* cobalt interstitial in amorphous TeO2, total cell charge +2, mean over cells of the lowest-energy site: r2SCAN (remark: a learned potential made the glass) Bader partial charge of cobalt 1.35 e, total magnetization 3 Bohr magnetons